DFT results

Calculations on an O atom (bonded to 2 In and 2 Zn at 1.98 to 2.20 Å) in amorphous InGaZnO4 with a low mass density of 5.53 g cm⁻³ (no defects, quench #7) with DFT-r2SCAN (remark: such values missed their lab check; a learned potential made the glass) yield a C_Q(¹⁷O) of 1.27 MHz and a ηQ of 0.55.